ScSe [P63/mmc] was studied in PET-MAD-S 1.6 (machine-learned potential), where its heat of formation equals -1.8 eV per atom. TaW2MoSe8 [Cm] was studied in r²SCAN+D3(BJ), where its heat of formation equals -0.7 eV per atom. A 2D sheet of Cu2TeCl6 [R-3] (layer number N = 1) was studied in SevenNet-0+D3(BJ) (machine-learned potential), where its heat of formation equals -0.6 eV per atom. Within r²SCAN, Ba2SrCl6 [P-62m] is found to have a heat of formation of -2.9 eV per atom. SrAl4O7 [C2/c] was studied in GGA-PBEsol, where its heat of formation equals -3.1 eV per atom. Within MACE-MPA-0 (machine-learned potential), CuGa2AsSe2 [Cmc21] is found to have a heat of formation of -0.3 eV per atom. Within GGA-PBEsol, phenacite-type Zn2GeO4 is found to have a heat of formation of -1.6 eV per atom. Within GGA-PBEsol, Ga4Al4N7As [Cm] is found to have a heat of formation of -0.7 eV per atom. Zr6Ru5Pd [Immm] was studied in WC (remark: doubtful: it includes the strain energy of another functional's geometry), where its heat of formation equals -0.6 eV per atom. Within GGA-PBEsol, Sr4PbSe5 [I4/m] is found to have a heat of formation of -1.8 eV per atom. Within LDA, CoPtF6 [P-31c] (remark: doubtful: it includes the strain energy of another functional's geometry) is found to have a heat of formation of -1.6 eV per atom. YHf4Ru5 [P4/mmm] was studied in PET-OMAD-S (machine-learned potential), where its heat of formation equals -0.7 eV per atom. Y3Pd2Ga3Ge [P-62m] was studied in r²SCAN, where its heat of formation equals -0.8 eV per atom. Pt4CoCuAl6 [I4/mmm] was studied in BLYP (remark: doubtful: it includes the strain energy of another functional's geometry), where its heat of formation equals -0.7 eV per atom. Na2LiPSe4 [I-4] was studied in GGA-PBEsol, where its heat of formation equals -0.7 eV per atom. CuAg3Cd2Si2S4Te4 [C2] was studied in r²SCAN, where its heat of formation equals -0.4 eV per atom. HfAg7Au [Imm2] was studied in r²SCAN, where its heat of formation equals 0.0 eV per atom. BiGaO3 [Pnma] was studied in SevenNet-0 (machine-learned potential), where its heat of formation equals -1.5 eV per atom. Within r²SCAN, Ca2Cu3Zn [P63/mmc] is found to have a heat of formation of -0.1 eV per atom. Within vdW-DF-cx, HfRhSi [Pnma] is found to have a heat of formation of -1.1 eV per atom. WSi [P4/nmm] was studied in MS2 (remark: doubtful: it includes the strain energy of another functional's geometry), where its heat of formation equals -0.2 eV per atom. Ba3InSb2O9 [P-3m1] was studied in r²SCAN+D3(BJ), where its heat of formation equals -2.4 eV per atom. CaMg11Pd [C2/m] was studied in PET-OMAD-S (machine-learned potential), where its heat of formation equals -0.1 eV per atom. Zn3Ga2Sn3N8 [P-4] was studied in HSE, where its heat of formation equals -0.1 eV per atom.